Simulation summary

With DFT (r2SCAN), we obtain for TiSiC2 [#115] (+1.6% strain applied along the [100] axis) a strain energy per atom of 2.784 meV per atom and a uniaxial stress σ (positive in tension) of 4.759 GPa.

With CHGNet 0.3.0 (machine-learned potential), we obtain for MgZnSSe [#160] (+3% (10-10) biaxial strain, out-of-plane dimension fixed) a strain energy per atom of 13.03 meV per atom and an average of the two in-plane principal stresses (tension taken as positive) of 2.789 GPa.

Calculations on NaAgAl2S4 [#82] ((001) in-plane biaxial strain of +1%) with r²SCAN+D3(BJ) yield a strain energy per atom of 0.531 meV per atom and an average of the two in-plane principal stresses (tension taken as positive) of 0.396 GPa.

Calculations on ZnSiO3 ilmenite (-0.75% strain applied along the [1-100] axis) with DFT (r2SCAN) yield a strain energy per atom of 0.566 meV per atom and a uniaxial stress σ (positive in tension) of -2.671 GPa.